Simulation summary

r²SCAN gives AlIn4Mg5 (110) (space group P4/mmm, tetragonal) (9.0 Å slab) an average nearest-neighbor distance of 3.029 angstrom, a z_max − z_min of the slab's atomic positions of 7.303 angstrom and a separation of the closest pair of atoms of 2.815 angstrom.
r2SCAN+rVV10 gives a neutral S vacancy (VS) (site 1 of 3) in S6Se2Sn3Ti (space group C2, monoclinic) (24-atom cell, μi = μi(pure element)) a ΔEf of 1.5 eV.
GGA-PBEsol predicts that Cd2NbO7Ta (space group Cm, monoclinic) has a median optical transition energy of 7.442 eV and a formation energy referenced to the C2/m phases of Cd2Nb2O7 and Cd2Ta2O7 of -0.269 meV/atom.
HISS predicts that an Ag substitutional on Pb (AgPb) in a sheet of I2Pb (substitution level 1/12) has a total spin moment ms of the cell of 1 μ_B and a largest local spin magnetic moment μ_spin of 0.190 μ_B.
HISS gives AuC2Cr4Ga (space group P-6m2, hexagonal) a near-Fermi-level density of states (DOS, window half-width ≈ 0.4 eV) of 0.373 states/eV per atom.
HISS gives Al3C3Dy (space group P6_3/mmc, hexagonal) (remark: doubtful: the run may have ended in a false, metastable or unconverged electronic or spin state) a near-Fermi-level density of states (DOS, window half-width ≈ 0.4 eV) of 0.308 states/eV per atom, a degree of spin polarisation around EF of -98.84 % and a largest local spin magnetic moment μ_spin of 4.922 μ_B.
r²SCAN gives a neutral W vacancy (VW) (next to 4 S and 2 Te) in a sheet of NbS5TeW2 (27-site supercell) a thickness between the outermost atoms of 3.811 angstrom, an average outward relaxation of the first-neighbor shell around the defect of 0.003 angstrom and a max. displacement of host atoms of 0.298 angstrom.
r²SCAN gives the (11-20) surface of TiSi2C3 (space group P3m1) (6.3 Å film) an electron affinity χ of 3.8 eV.
r²SCAN predicts that an Ag substitutional on Hf (AgHf) in HfSi2 (space group C2/c, monoclinic) (substitution level 1/10) has a near-Fermi-level density of states (DOS, window half-width ≈ 0.4 eV) of 0.212 states/eV per atom.
HSE06 predicts that N substituting for O (3-fold site) in LaAlGeO5 (space group C2/c) (1 in 20) has a calculated largest energy gap near the Fermi level of 2.883 eV, a calculated HOMO-LUMO energy gap ΔEHL of 2.883 eV, a total spin moment ms of the cell of 1 μ_B and a largest local spin magnetic moment μ_spin of 0.661 μ_B.
optB86b-vdW gives a Cd substitutional on Mg (CdMg) in HfMg2Pd9 (space group P4/mmm, tetragonal) (substitution level 1/4) a near-Fermi-level density of states (DOS, window half-width ≈ 0.4 eV) of 0.801 states/eV per atom.
r²SCAN gives GaRu2V2 (001) (space group Cmcm, orthorhombic) (8.3 Å slab) a near-Fermi-level density of states (DOS, window half-width ≈ 0.2 eV) of 0.795 states/eV per atom.
AM05 gives a neutral O vacancy (VO) (next to 2 Bi and 1 In) in BiInO4 (space group P2/c, monoclinic) (24-site supercell) a calculated largest energy gap near the Fermi level of 0.773 eV and a calculated HOMO-LUMO energy gap ΔEHL of 0.773 eV.
GGA-PBEsol predicts that an As substitutional on Se (AsSe) (3-fold site) in CdRbSe2Tl (space group C2/m, monoclinic) (substitution level 1/12) has a total spin moment ms of the cell of 0.993 μ_B and a largest local spin magnetic moment μ_spin of 0.272 μ_B.
r²SCAN predicts that a neutral Mo-on-W antisite defect (MoW) (site 2 of 3) in Mo5W7 (space group Cmmm, orthorhombic) (24-atom simulation cell, Mo-rich chemical potentials) has a ΔEf of 0.0 eV.
HSEsol predicts that a film with its surfaces parallel to the (001) planes of AuBaMg2 (ca. 13 Å thick, in the ordered crystal's own setting, outermost Mg sites occupied by Li) has a calculated bandgap of 0.0 eV.